Calculated properties

orthorhombic CaCuPuS₃ in Cmcm, no. 63 by HSE → computed smallest direct band-gap energy E_g,dir 1.72 eV
trigonal InAl₂Ge₂ in P3̄m1, no. 164 by r²SCAN → ρ × λ (worst axis) 17.7 ×10⁻¹⁶ Ω m²
monoclinic Rb₂Li₂ThTe₄ in C2/m, no. 12 by HSE → computed energy band gap 2.06 eV
tetragonal FeCo₂Zn in P4/mmm, no. 123 by r²SCAN → ρ × λ (worst axis) 36.9 ×10⁻¹⁶ Ω m²
hexagonal YbCdPb in P6̄2m, no. 189 by r²SCAN → reflectance at 450 nm 61 %, reflectance at 550 nm 60 %, reflectance at 633 nm 59 %, reflectance at 650 nm 59 %
orthorhombic K₂MgHF₃ in Immm, no. 71 by HSE → computed energy band gap 6.34 eV
SnGeSi2 in I-42d by r²SCAN → formation energy from the elements 0.10 eV per atom
orthorhombic Ca₃Pt₄Si₄ in Immm, no. 71 by r²SCAN → electron occupation of the 5d subshell per platinum atom 9.1, E_F-referenced center of mass of the occupied Pt 5d partial DOS -4.08 eV, electron occupation of the 3p subshell per silicon atom 3.1, E_F-referenced center of mass of the occupied Si 3p partial DOS -3.66 eV
monoclinic Na₃RuBr₇ in Cm, no. 8 by r²SCAN+rVV10 → magnetization M 0.00 μ_B/atom
orthorhombic CaInBi in Pnma, no. 62 by r²SCAN+rVV10 → average net Bader charge per Ca atom 1.39 e, average net Bader charge per In atom -0.06 e, average net Bader charge per Bi atom -1.33 e
K3InBi2 in Ibam by r²SCAN+rVV10 → E_hull 8 meV/atom, cohesive energy 2.23 eV per atom, density 4.40 g/cm³, ΔE_f with SOC -0.479 eV per atom
rhombohedral Mg₆Ga₈Al in R3̄, no. 148 by r²SCAN → ε_2 at 3 eV excluding the intraband (Drude) term 9.9, ε_2 at 5 eV excluding the intraband (Drude) term 2.6
orthorhombic LaPd₃Al₅ in Cmcm, no. 63 by r²SCAN → ε_2 at 0.5 eV excluding the intraband (Drude) term 85, ε_2 at 0.75 eV excluding the intraband (Drude) term 61, ε_2 at 1 eV excluding the intraband (Drude) term 43, ε_2 at 1.25 eV excluding the intraband (Drude) term 28, ε_2 at 1.5 eV excluding the intraband (Drude) term 18, ε_2 at 2 eV excluding the intraband (Drude) term 12
Ca2InGa2 in Cmmm by r²SCAN → mean Bader atomic volume of calcium 14.9 Å^3, mean Bader atomic volume of indium 38.7 Å^3, mean Bader atomic volume of gallium 26.6 Å^3
rhombohedral Hf₃MoFe₈ in R3m, no. 160 by r²SCAN → volume 14.1 Å^3/atom
orthorhombic Na₃Dy₂(BO₃)₃ in Amm2, no. 38 by r²SCAN → VB1–VB2 splitting 0.15 eV